Calculated properties

Formula, Space group, Theory, Result
Sn4Cu, P4/mmm, r2SCAN, average Bader charge of Cu -0.24 e; average Bader charge of Sn 0.06 e
PtCa3, Pnma, r2SCAN, imaginary dielectric function ε2 (interband only) at 3 eV 3.5; imaginary dielectric function ε2 (interband only) at 5 eV 3.7